crystal, case, theory, remark, result
interstitial O near the SiO2/4H-SiC interfaces on both polar faces (model 3), "0.7 Å into the amorphous SiO2 from interface 1, the Si face, (0001), of 4H-SiC against SiO2, bonded to 1 C + 1 Si at charge +2, bonded to 2 Si at charge -2", TASK, one site in one model; the same calculation in HSE06 missed its lab check, "spacing of the (q/q−1) and (q+1/q) charge transition levels, U_eff = ε(q/q−1) − ε(q+1/q), at q = +1 -0.33 eV"
near-interface N_O in an a-Al2O3/a-InGa3Zn2O8 stack, "6.3 Å from interface 1 in a-InGa3Zn2O8, coordinated by 1 Ga, 2 In and 1 Zn", TASK, one site in one model; includes a wider rearrangement of the stack; not converged with the cell's size; an unsure charge correction; its depth differs with its charge; the same calculation in HSE06 missed its lab check, "spacing of the (q/q−1) and (q+1/q) charge transition levels, U_eff = ε(q/q−1) − ε(q+1/q), at q = +2 -0.32 eV"
a Ga vacancy near the interface of pseudomorphic Al0.25Ga0.75N on GaN(0001), "4.2 Å into the Al0.25Ga0.75N from interface 1, the Ga face, (0001), of GaN against Al0.25Ga0.75N, at a site bonded to 4 N", TASK, one site in one model; the defect moves or rebonds away from this site; not converged with the cell's size; the same calculation in HSE06 missed its lab check, "spacing of the (q/q−1) and (q+1/q) charge transition levels, U_eff = ε(q/q−1) − ε(q+1/q), at q = +3 1.00 eV"
near-interface N_O in an a-SiO2/a-InGaZnO4 stack, "1.3 Å deep in the a-InGaZnO4 layer measured from interface 1, bonded to 1 Ga and 2 In", HISS, one site in one model; not converged with the cell's size; the same calculation in HSE06 missed its lab check, "spacing of the (q/q−1) and (q+1/q) charge transition levels, U_eff = ε(q/q−1) − ε(q+1/q), at q = 0 1.37 eV"
H interstitial near the Ge(111) interface with GeO2, "2.2 Å from interface 1 in a-GeO2, bonded to 1 O for q = +1 and to 1 O for q = -1", r2SCAN, "one site in one model; the H stays a proton, with its electrons on the stack's own atoms; the same calculation in HSE06 missed its lab check", "spacing of the (q/q−1) and (q+1/q) charge transition levels, U_eff = ε(q/q−1) − ε(q+1/q), at q = 0 -0.22 eV"
N replacing O near the interface of SiO2 on the polar GaN surfaces, "GaN(000-1)/a-SiO2, N face, interface 2, 2.6 Å into a-SiO2, site coordinated by 2 Si", TASK, one site in one model; the same calculation in HSE06 missed its lab check, "spacing of the (q/q−1) and (q+1/q) charge transition levels, U_eff = ε(q/q−1) − ε(q+1/q), at q = 0 1.04 eV"
vacant O site near the interface of the ZrO2/SiO2 stack on the (001) face of Si, "amorphous SiO2 at its second interface with ZrO2 (interface 3), 0.4 Å into the SiO2, site with 1 bonds to Si and 2 to Zr", r2SCAN, one site in one model; not converged with the cell's size; the same calculation in HSE06 missed its lab check, "spacing of the (q/q−1) and (q+1/q) charge transition levels, U_eff = ε(q/q−1) − ε(q+1/q), at q = +1 -1.62 eV"